{"formula": "GaBSb2", "sg": "P-4m2", "case": "neutral Sb interstitial, 32-atom cell, from the pure elements", "xc": "SevenNet-0+D3(BJ) (machine-learned potential)", "defect formation energy [eV]": 2.44}
{"formula": "Be2Ir4GaAl", "sg": "R-3m", "case": "neutral Be vacancy, 32-atom cell, from the pure elements", "xc": "r²SCAN", "defect formation energy [eV]": 2.82}
{"formula": "N1 Ti3 Zn3", "sg": "Fd-3m", "case": "neutral Zn vacancy defect (6-fold site), 28-atom cell, from the pure elements", "xc": "PET-MAD-S 1.6 (machine-learned potential)", "defect formation energy [eV]": 1.49}
{"formula": "ordered Ge0.25Si0.75O2", "sg": "Cmmm", "case": "neutral Ge-on-Si antisite defect (site 1 of 2), 24-atom cell, from the pure elements", "xc": "DFT-LDA", "remark": "doubtful: it includes the strain energy of another functional's geometry", "defect formation energy [eV]": 3.39}
{"formula": "Co4 Nb1 Ti1", "sg": "F-43m", "case": "neutral Nb-on-Ti antisite defect, 24-atom cell, from the pure elements", "xc": "GGA-PBEsol", "defect formation energy [eV]": 0.47}
{"formula": "Au2 In3 Sn1", "sg": "R3m", "case": "neutral In self-interstitial, 24-atom cell, from the pure elements", "xc": "GGA-PBEsol", "defect formation energy [eV]": 1.62}
{"formula": "TaWS4", "sg": "P-6m2", "case": "neutral S vacancy (next to 3 Ta), 24-atom cell, from the pure elements", "xc": "PET-MAD-S 1.6 (machine-learned potential)", "remark": "doubtful: it includes the strain energy of another functional's geometry", "defect formation energy [eV]": 3.29}
{"formula": "Mo4Se3S5", "sg": "Cm", "case": "neutral Se-on-Mo antisite (site 1 of 4), 24-atom cell, from the pure elements", "xc": "DFT-LDA", "remark": "doubtful: it includes the strain energy of another functional's geometry", "defect formation energy [eV]": 5.64}
{"formula": "Au1 Cu3 Sn4", "sg": "P2/m", "case": "neutral Au vacancy defect, 32-atom cell, from the pure elements", "xc": "r²SCAN", "defect formation energy [eV]": 0.89}
{"formula": "C3 Ta2 Zr1", "sg": "Pmmm", "case": "neutral C vacancy defect (site 4 of 4), 24-atom cell, from the pure elements", "xc": "GGA-PBE", "defect formation energy [eV]": 0.33}
{"formula": "Ca1 Hg1", "sg": "Cmmm", "case": "neutral Hg vacancy defect, under +1% of biaxial strain in the (110) plane, 32-atom cell, Hg-rich", "xc": "MACE-MPA-0 (machine-learned potential)", "defect formation energy [eV]": 1.24}
{"formula": "BiSbSTe2", "sg": "R3m", "case": "neutral Sb-on-S antisite, 35-atom cell, from the pure elements", "xc": "PET-MAD-S 1.6+D3(BJ) (machine-learned potential)", "defect formation energy [eV]": 1.53}
{"formula": "Ga3 In1 S1 Se3", "sg": "P3m1", "case": "neutral Se-on-S antisite defect, 32-atom cell, from the pure elements", "xc": "rev-vdW-DF2", "remark": "doubtful: it includes the strain energy of another functional's geometry", "defect formation energy [eV]": 0.26}
{"formula": "Mg1 Se1 Te1 Zn1", "sg": "P3m1", "case": "neutral Te vacancy defect, 36-atom cell, from the pure elements", "xc": "rSCAN", "remark": "doubtful: it includes the strain energy of another functional's geometry", "defect formation energy [eV]": 3.17}
{"formula": "ordered W0.25Mo0.75Te2", "sg": "Imm2", "case": "neutral Te vacancy defect (site 4 of 4), 24-atom cell, from the pure elements", "xc": "rVV10", "defect formation energy [eV]": 2.72}
{"formula": "In2SeS", "case": "neutral In-on-Se antisite in a sheet, 36-atom cell, from the pure elements", "xc": "r²SCAN", "remark": "doubtful: it includes the strain energy of another functional's geometry", "defect formation energy [eV]": 3.15}
{"formula": "Ge2 Hf1 O8 Zr1", "sg": "I-4", "case": "neutral Zr-on-Ge antisite defect (site 2 of 2), 24-atom cell, from the pure elements", "xc": "DFT-LDA", "remark": "doubtful: it includes the strain energy of another functional's geometry", "defect formation energy [eV]": -5.28}
{"formula": "LaAlO3", "sg": "Imma", "case": "neutral O vacancy (site 1 of 2), 40-atom cell, from the pure elements", "xc": "GGA-PBE", "defect formation energy [eV]": 6.13}
{"formula": "Ge1 Si5", "sg": "P3m1", "case": "neutral Ge vacancy defect (site 2 of 2), 48-atom cell, Si-rich", "xc": "GGA-PBE", "defect formation energy [eV]": 3.33}
{"formula": "MnCoPt3Ni3", "sg": "P-4m2", "case": "neutral Pt-on-Ni antisite (next to 2 Co, 2 Mn, 2 Ni and 6 Pt), 32-atom cell, from the pure elements", "xc": "MACE-MPA-0 (machine-learned potential)", "defect formation energy [eV]": 0.00}
{"formula": "CdZn5S3Te3", "sg": "P3m1", "case": "neutral Zn vacancy (site 5 of 5), 36-atom cell, from the pure elements", "xc": "DFT-LDA", "defect formation energy [eV]": 2.41}
{"formula": "Ga1 Ge2 Si1", "sg": "P1", "case": "neutral Ga vacancy defect (next to 3 Ga, 4 Ge and 3 Si), 32-atom cell, from the pure elements", "xc": "optB86b-vdW", "remark": "doubtful: it includes the strain energy of another functional's geometry", "defect formation energy [eV]": 0.59}
{"formula": "Au1 Cd1", "sg": "R-3m", "case": "neutral Au vacancy defect, 32-atom cell, Au-rich", "xc": "PET-OMat-S (machine-learned potential)", "defect formation energy [eV]": 0.26}
{"formula": "Ge1 Ti1 Y1", "sg": "P4/nmm", "case": "neutral H interstitial, 24-atom cell, from the pure elements", "xc": "GGA-PBEsol", "defect formation energy [eV]": -0.91}